Ni$_{6}$CuGe (P-6m2, No. 187), point defect $\mathrm{Va_{Ni}}^{0}$ (site 1 of 2), 24-atom cell | r²SCAN | density of states within about 0.4 eV of the Fermi level 0.959 states/eV per atom | spin polarisation near the Fermi level -50.51 % | net spin moment of the cell 6.597 μB | largest spin moment on one atom 0.455 μB
Mg2Cd2S3Te (Cmmm) | TPSS | density of states within about 0.4 eV of the Fermi level 0.092 states/eV per atom
GdSeO3Cl (Pnma), (010) surface, 7.0 Å film | HISS (remark: doubtful: it includes the strain energy of another functional's geometry) | surface energy 0.40 J/m2
BeAg₂SiTe₂Se₂ (C2) | HSE | median energy of the optical transitions 5.585 eV | energy of mixing from BeAg2SiTe4 and BeAg2SiSe4 in the I-4 structure 14 meV/atom
CsNaPo (P4/nmm) | rSCAN | hole mass (harmonic mean over directions) 0.828 m_e
Ba$_{2}$PtCuSb$_{2}$ (P-6m2, No. 187) | HSE (remark: doubtful) | density of states within about 0.4 eV of the Fermi level 0.265 states/eV per atom
ordered Hf$_{0.5}$Ti$_{0.5}$Ag (P4mm, No. 99) | r²SCAN | volume 18.1 Å³/atom
YTaN$_{2}$O (110) (Pmc2$_{1}$, No. 26), 6.3 Å film | r²SCAN | electron affinity 3.75 eV
YAg2Si2 (I4/mmm), Ca substituting for Y, 1 in 5 | HISS | density of states within about 0.4 eV of the Fermi level 0.182 states/eV per atom
Zr$_{5}$Rh$_{4}$Cu (P4/mmm, No. 123) | PET-OMAD-S (machine-learned potential) | shear modulus (Hill average) 28.00 GPa | Young's modulus (Hill average) 79.17 GPa | elastic constant C11 175.0 GPa | elastic constant C12 153.8 GPa | elastic constant C13 135.3 GPa | elastic constant C33 182.4 GPa
ordered Cd$_{0.2}$Hg$_{0.2}$Zn$_{0.6}$Te (11-20) (R3m, No. 160), 4.4 Å film | r²SCAN | electron affinity 3.29 eV
Mg$_{2}$La$_{3}$Pt$_{2}$AuIn (Amm2, No. 38) | AM05 | density of states within about 0.2 eV of the Fermi level 0.695 states/eV per atom
Tl$_{2}$SeI$_{4}$ (101) (I4/mmm, No. 139), 11.7 Å film | HISS | calculated smallest direct gap 2.588 eV
CdAs$_{2}$ (010) (Pna2$_{1}$, No. 33), 8.5 Å film | LDA (remark: doubtful: it includes the strain energy of another functional's geometry) | surface energy 0.78 J/m2
La$_{2}$AgSi$_{3}$ (11-20) (P-6m2, No. 187), 8.4 Å film | LDA (remark: doubtful) | work function 3.85 eV
MgLaPd2Ga (I-4m2), Pb substituting for Ga, 1 in 5 | r²SCAN | density of states within about 0.4 eV of the Fermi level 0.571 states/eV per atom
corundum-type Ti$_{2}$O$_{3}$, point defect $\mathrm{Cd_{Ti}}$, 1 in 16 | MS-PBEl (remark: doubtful: it includes the strain energy of another functional's geometry) | substitution energy 4.16 eV
Hf$_{5}$Si$_{3}$ (P6$_{3}$/mcm, No. 193), point defect $\mathrm{In_{Si}}$, 1 in 12 | mBEEF (remark: doubtful: it includes the strain energy of another functional's geometry) | substitution energy 1.73 eV
H$_{2}$PbAlO$_{2}$F$_{3}$ (P-1, No. 2), point defect $\mathrm{F_{i}}^{0}$, 36-atom cell, from the pure elements | MS0 (remark: doubtful: it includes the strain energy of another functional's geometry) | defect formation energy 0.18 eV
RuCo$_{2}$Pt$_{2}$Al$_{5}$ (Amm2, No. 38) | GGA-PBEsol | energy of formation -0.77 eV/atom
Sn$_{3}$AsTe$_{2}$ (C2/m, No. 12) | GGA-PBEsol | elastic Debye temperature 197.0 K
In$_{2}$AlN$_{2}$P (Pm, No. 6), point defect $\mathrm{Si_{P}}$ (next to 4 In), 1 in 4 | r2SCAN+SOC | density of states within about 0.4 eV of the Fermi level 0.076 states/eV per atom
Zr$_{2}$Ni$_{4}$ZnAl (10-10) (P-3m1, No. 164), 7.0 Å film | HISS (remark: doubtful: it includes the strain energy of another functional's geometry) | surface energy 2.40 J/m2
ordered Cd$_{0.25}$Zn$_{0.75}$S$_{0.75}$Se$_{0.25}$ (P3m1, No. 156), point defect $\mathrm{Va_{S}}^{0}$ (next to 3 Cd and 1 Zn), 32-atom cell, from the pure elements | LDA (remark: doubtful: it includes the strain energy of another functional's geometry) | defect formation energy 3.40 eV